Calculated properties

crystal  space group  system  method  γ_surf [J/m2]
pyrite-type magnesium ditelluride  Pa-3  (210) facet  r²SCAN  0.40